CuIr2Sc3 (Cmmm, no. 65), neutral V_Ir, 24-atom supercell, referenced to the pure elements by GGA-PBEsol → formation energy 2.18 eV
ordered Ga0.375Al0.625As (Pm, no. 6), neutral V_Al (site 3 of 5), 32-atom supercell, referenced to the pure elements by LDA (remark: doubtful: it includes the strain energy of another functional's geometry) → formation energy 4.07 eV
Al4Co2CuRu (I4/mmm, no. 139), neutral Cu_Ru, 32-atom supercell, referenced to the pure elements by HSE (remark: doubtful: it includes the strain energy of another functional's geometry) → formation energy 1.36 eV
Pd5Si (Cmcm), neutral Pd vacancy (next to 11 Pd and 1 Si), 36-atom cell, Si-rich by HSE (remark: doubtful: it includes the strain energy of another functional's geometry) → formation energy 0.45 eV
CoCuAl6 (Pmmm), neutral Cu-on-Co antisite, 32-atom cell, from the pure elements by r²SCAN → formation energy 0.50 eV
MnMo5Nb6 (Immm, no. 71), neutral V_Mo (site 3 of 3), 24-atom supercell, referenced to the pure elements by r²SCAN → formation energy 2.74 eV
YIn6GaN8 (P-42m), neutral Li interstitial, 32-atom cell, from the pure elements by mBEEF (remark: doubtful: it includes the strain energy of another functional's geometry) → formation energy -0.04 eV
MnS2 (Pm, no. 6), neutral S_i, Mn-rich case, periodic cell with 24 atoms by r2SCAN+rVV10 (remark: doubtful) → formation energy 2.95 eV